First-principles data

1. baddeleyite-type HfO2, v(O)-Nb(Hf), oxygen site having 3 hafnium neighbours, mean distance 2.08 Å, excess of spin-up over spin-down worth 1 μB at charge +2 and 0 μB at charge +1: DD-r2SCAN (remark: a lower electronic state was found; such values missed their lab check) emission bandwidth at 0 K for electron capture by a center of charge +2 0.47 eV